DFT results

formula, space group, system, method, remark, result
Al3GaSi2O10, Cm, -, PBEsol, -, shear modulus (Hill average) 110.1 GPa; Young's modulus (Hill average) 283.0 GPa; highest zone-centre vibration of the computed cell 962.6 cm⁻¹; energy of mixing from Al2SiO5 and Ga2SiO5 in the Cmcm structure 4.968 meV/atom; Poisson's ratio (Hill average) 0.285; longitudinal speed of sound in a polycrystal 9.559 km/s
orthorhombic WMgCa2N4, "Pmn2_1, No. 31", -, optB86b-vdW, -, hole mass (harmonic mean over directions) 2.210 m_e
monoclinic hafnium(IV) nitride (Hf3N4), "C2/m, No. 12", "point defect Lu_{Hf} (site 2 of 2), 1 of 12 replaced", MACE-MPA-0+D3(BJ) (machine-learned potential), -, substitution energy 1.26 eV
orthorhombic Zn2RhTa, "Cmm2, No. 35", -, r²SCAN, -, density of states within about 0.4 eV of the Fermi level 0.403 states/eV per atom; shear modulus (Hill average) 68.75 GPa; Young's modulus (Hill average) 179.8 GPa; Poisson's ratio (Hill average) 0.308; longitudinal speed of sound in a polycrystal 4.610 km/s; transverse speed of sound in a polycrystal 2.429 km/s
tetragonal Pt4CoFe3, "P4/mmm, No. 123", "(110) slab, slab thickness = 5.7 Å", HSE06, "doubtful: the cells may be in different spin or electronic states, so their differences needn't come from the stated change", work function 4.75 eV
PtAg2, P-3m1, "(10-11) surface, 9.2 Å film", PET-MAD-S 1.6 (machine-learned potential), -, surface energy 1.43 J/m2
monoclinic ReMo3WS10, "Cm, No. 8", -, HSE06+D3(BJ), -, density of states within about 0.4 eV of the Fermi level 0.202 states/eV per atom
monoclinic ScNa2SbSe4, "P2/m, No. 10", -, SG4, -, formation energy -1.08 eV/atom
orthorhombic Cu2RbBr3, "Cmcm, No. 63", "point defect I_{Br} (4-fold site), 1 of 12 replaced", HSE06, -, substitution energy 0.33 eV
tetragonal V2Ti2HfN5, "I4/mmm, No. 139", "(001) slab, slab thickness = 10.6 Å", HSE06, -, work function 3.11 eV
rhombohedral Mo2W3Ta2, "R-3m, No. 166", -, MS1, doubtful: it includes the strain energy of another functional's geometry, formation energy -0.13 eV/atom
Cd5Se4Te, I-4, "(100) surface, 19.5 Å film", LDA, -, ionization potential 5.70 eV
gunningite (H2ZnSO5), -, "neutral point defect V_{H}, 36-atom host supercell", r²SCAN+D4, -, net spin moment of the cell 1 μB; largest spin moment on one atom 0.376 μB
orthorhombic CrZn2MgN4, "Pmn2_1, No. 31", "point defect Ga_{Zn}, 1 of 8 replaced", PBEsol, -, net spin moment of the cell 1 μB; largest spin moment on one atom 0.235 μB
Sr3Ag9In2, C2/m, "La substituting for Sr (18-fold site), 1 in 6", r²SCAN+SOC, -, density of states within about 0.4 eV of the Fermi level 0.428 states/eV per atom
monoclinic SnFBr, "P2_1/m, No. 11", "nanosheet, 1-layer", HSE06, -, electron affinity 2.53 eV
SrCuBiS3, P21/m, "(010) surface, 7.9 Å film", r²SCAN, -, electron affinity 3.06 eV
SnTe3, P4/nmm, "(100) surface, 8.8 Å film", PBEsol+D3, "doubtful: the cells may differ in a second way, such as a distortion that only some of them made, so their differences needn't come from the stated change", work function 4.36 eV
tetragonal Cu4Pt, "I4/mmm, No. 139", "(110) slab, slab thickness = 3.9 Å", r²SCAN, -, work function 5.09 eV
orthorhombic ZnHf5, "Cmmm, No. 65", -, HISS, -, computed band gap 0.00 eV
hexagonal Sn3Au2, "P6_3/mmc, No. 194", "(0001) slab, slab thickness = 6.6 Å", PET-MAD-S 1.6 (machine-learned potential), -, surface energy 0.62 J/m2
BaIr2As2, I4/mmm, "(100) surface, 8.1 Å film", r²SCAN, -, work function 3.56 eV
trigonal Ni2Rh7, "P-31m, No. 162", -, PBEsol+DMFT, -, largest lasting moment of a d shell in the paramagnet 0.249 μB; largest instantaneous moment of a d shell 1.310 μB
monoclinic Al5Cu4Ru, "Cm, No. 8", -, r²SCAN, -, lattice constant a 12.15 Å; lattice constant b 4.077 Å; lattice constant c 6.709 Å
monoclinic WSi2O6, "C2/c, No. 15", "point defect Mo_{W}, 1 of 4 replaced", PBEsol, -, density of states within about 0.4 eV of the Fermi level 0.124 states/eV per atom
rhombohedral AlGaInScO6, "R3, No. 146", -, LDA, -, electron effective mass 0.34 m_e
Ti5Zn4Al, P4/mmm, -, PBEsol, -, bulk modulus 121 GPa
trigonal Mn8Nb2TiZr, "P3m1, No. 156", -, MACE-MPA-0 (machine-learned potential), -, formation energy -0.24 eV/atom
tetragonal Ni6FeMn, "P4/mmm, No. 123", "point defect Co_{Ni} (next to 2 Fe, 2 Mn and 8 Ni), 1 of 24 replaced", PBEsol, -, density of states within about 0.4 eV of the Fermi level 0.896 states/eV per atom; spin polarisation near the Fermi level -13.20 %; net spin moment of the cell 39.48 μB; largest spin moment on one atom 3.192 μB
Zr3Ti2Zn, P4/mmm, -, LDA, -, density of states within about 0.2 eV of the Fermi level 1.460 states/eV per atom
tetragonal WCs2OBrCl4, "I4mm, No. 107", -, PET-MAD-S 1.6 (machine-learned potential), -, volume 31.1 Å³/atom
Zr6GaAl, P-6m2, "neutral Ga-on-Zr antisite (site 1 of 2), 48-atom cell", optB86b-vdW, -, density of states within about 0.4 eV of the Fermi level 0.913 states/eV per atom